compound  space group  case  functional  result
Mg₂TeO₅  C2/c, #15  -  DD-RSH-CAM with spin-orbit coupling  theoretical band gap 6.43 eV
SrCu2Ga  R-3m  (10-17) surface  r2SCAN  surface energy 0.98 J/m2